Computed values

We ran PBEsol on the (11-20) surface of Ba2CaAu [R3m] (8.9 Å film) and found that its surface energy is 0.43 J/m2. We ran r2SCAN on C_{N} (site 3 of 4) in Zr₃Ti₅N₈ [R3̄m] (12.5% C) and found that its lattice parameter a is 3.105 Å, its cell length c is 60.65 Å, its ⟨d⟩ from the doped site to its 6 NNs is 2.153 Å and its volumetric strain based on volume per atom is 0.945 %.